First-principles data

compound, symmetry, case, method, result
Li2Ag4CaSr5, C2/m, -, DFT-PBEsol, lowest optical-branch frequency at the BZ center (negative for an imaginary mode) 37.49 cm^-1
TlRbCs2Cl4, I4/mmm, uniaxial [001] strain of +1%, PBEsol+D3(BJ), lowest optical-branch frequency at the BZ center (negative for an imaginary mode) -25.06 cm^-1
CuYSe2, R-3m, -, DFT (r2SCAN), lowest optical-branch frequency at the BZ center (negative for an imaginary mode) 60.92 cm^-1
Au2Al2SSe3, C2, -, PET-OMAD-S (machine-learned potential), lowest optical-branch frequency at the BZ center (negative for an imaginary mode) 46.24 cm^-1
Al4C2SSe, I-4, -, PET-OMAD-S (machine-learned potential), lowest optical-branch frequency at the BZ center (negative for an imaginary mode) 157.2 cm^-1
YZn2Sr, Fm-3m, -, DFT-PBEsol, lowest optical-branch frequency at the BZ center (negative for an imaginary mode) 88.50 cm^-1; 300 K electron mean free path 4.385 nm
CoFeVSi, F-43m, -, SevenNet-l3i5 (machine-learned potential), lowest optical-branch frequency at the BZ center (negative for an imaginary mode) 146.3 cm^-1
HfTeH2, R3m, -, hybrid DFT (HSE06), lowest optical-branch frequency at the BZ center (negative for an imaginary mode) 140.5 cm^-1